Calculated properties

Within revTPSS, Rb2PdSe2 (space group #71) (remark: doubtful: it includes the strain energy of another functional's geometry) is found to have an E_form of -0.9 eV per atom. Al3InNPAs2 (space group #25) was studied in DFT (PBEsol), where its E_form equals -0.4 eV per atom.